Calculated properties

[DFT (LDA)] Ag3Al (C2/m), (100) surface, 10.0 Å film: electron work function = 4.61 eV
[DFT-PBEsol] LaPtAuAl2 (P4/nmm): mean density of states in a window of roughly ±0.2 eV centred on E_F = 0.642 states/eV per atom, arithmetic mean of the Voigt and Reuss shear moduli = 27.45 GPa, VRH Young's modulus = 76.35 GPa, elastic stiffness c11 = 160.1 GPa, elastic stiffness c12 = 77.48 GPa, elastic stiffness c13 = 103.8 GPa
[optB88-vdW] Ge2 Ni2 Pd4 Si1 (Amm2), substitutional Zn impurity at the Pd site (site 1 of 3), on 1 of 16 sublattice sites: mean density of states in a window of roughly ±0.4 eV centred on E_F = 0.232 states/eV per atom
[DFT-r2SCAN] CaCo2B2N (I4/mmm), O substituting for N, 1 in 5: mean density of states in a window of roughly ±0.4 eV centred on E_F = 0.440 states/eV per atom, spin polarization near the Fermi level = -55.91 %, total magnetic moment per cell = 3.492 μB, largest local spin magnetic moment μ_spin = 0.673 μB
[DFT-r2SCAN] Cd1 In2 S2 Se2 (C2), substitutional Cl impurity at the S site, on 1 of 10 sublattice sites: cell parameter a = 8.239 Å, unit-cell parameter b = 11.47 Å, c = 5.845 Å, average distance from the dopant site to its 3 nearest neighbors = 2.706 Å, change in average atomic volume = 1.881 %
[DFT-HSE06] Ba-Pt-Zn-In compound BaPtZnIn (R3m), (11-20) surface, film thickness 6.7 Å: calculated band-gap energy = 0.00 eV
[PET-OMat-S (machine-learned potential)] Ru-Pt-Ni-Al compound RuPt2Ni2Al5 (P4mm), (110) surface, film thickness 8.5 Å: surface energy σ = 1.38 J/m2
[r2SCAN+rVV10] HfPdTe4 (P-3m1), Cl substituting for Te (next to 3 Pd), 1 in 16: cell parameter a = 3.966 Å, c = 12.38 Å, average distance from the dopant site to its 3 nearest neighbors = 2.687 Å, change in average atomic volume = -0.254 %
[DFT (LDA)] As1 Ba1 Ca1 Cd1 P1 (Cmc21), (010) surface, film thickness 8.6 Å: calculated direct gap E_g,dir = 0.538 eV
[SevenNet-0 (machine-learned potential)] Mg-La-Pd-Al compound MgLaPd2Al (P4/nmm), (100) surface, film thickness 10.7 Å: surface energy σ = 0.82 J/m2
[MACE-MPA-0 (machine-learned potential)] Ca2MgAg3 (P-3m1), Na substituting for Ca (site 2 of 3), 1 in 12: substitution energy E_sub = 0.81 eV
[EV93] gadolinium aluminum silicide (GdAl2Si2) (P-3m1): net spin moment = 1.41 μB per atom